Computed values

Formula & Symmetry & Method & Result \\
\hline
FeRh2Zn & P4/mmm & r2SCAN & mean Bader charge on iron atoms 0.73 e; mean Bader charge on rhodium atoms -0.58 e; mean Bader charge on zinc atoms 0.43 e \\
Mg₄VN₄ & P-1 & r2SCAN & mean Bader charge on magnesium atoms 1.67 e; mean Bader charge on vanadium atoms 1.84 e; mean Bader charge on nitrogen atoms -2.13 e \\
ZnMn4N3 & P63/mmc & r2SCAN & mean Bader charge on zinc atoms -0.31 e; mean Bader charge on manganese atoms 1.24 e; mean Bader charge on nitrogen atoms -1.55 e \\
WMoTeSeS2 & P3m1 & r2SCAN+rVV10 & mean Bader charge on tungsten atoms 1.33 e; mean Bader charge on molybdenum atoms 0.96 e; mean Bader charge on tellurium atoms -0.27 e; mean Bader charge on selenium atoms -0.58 e; mean Bader charge on sulfur atoms -0.72 e \\